Compound; Symmetry; Theory; Contrast of the reticle's dense line/space pattern [%]; Mask ΔBF between two pitches [nm]
AlLa3O; Pm-3m; Meep, on r2SCAN+rVV10; 93.8; 13.9
HgDy; Pm-3m; Meep, on r2SCAN; 92.9; 12.4
TiHgSe2; P-3m1; Meep, on r2SCAN+rVV10; 95.0; 13.0
Co3PtGa4; P4/mmm; Meep, on r2SCAN; 95.5; 5.3
OsTaAs; Pnma; Meep, on r2SCAN; 96.5; 5.2
Os3ReBaSi4; Cm; Meep, on r2SCAN; 96.7; 6.0
BiRhMg; Ima2; Meep, on r2SCAN+rVV10; 93.7; 9.5
IrBaSi3; I4mm; Meep, on r2SCAN; 93.6; 7.6
Ir3Ge2Te; P21/c; Meep, on r2SCAN; 95.8; 5.4
ReMoSi2; P2_1; Meep, on r2SCAN; 97.8; 6.3
Co20Ga3B6; Fm-3m; Meep, on r2SCAN; 96.3; 5.8
La8BiP6S; Fm-3m; Meep, on r2SCAN; 96.2; 5.7